First-principles data

| formula | space group | functional | average Sc-site bond length (7 nearest neighbors) [angstrom] |
|---|---|---|---|
| Sc4Te3SeS3 | C2 | r2SCAN | 2.826 |